Simulation summary

r²SCAN+rVV10 gives ZrHfZn4 (F-43m, No. 216) a formation energy of -0.30 eV atom⁻¹.